YScO3 [Pnma], Nb substituting for Y, 25% Nb by GGA-PBEsol → total magnetization of the cell 2 μ_B
Ba2F2BrI [P4mm], Te substituting for Br, 1 in 4 by r2SCAN+D3(BJ)-ATM → total magnetization of the cell 1 μ_B, highest spin magnetic moment among all atomic sites 0.711 μ_B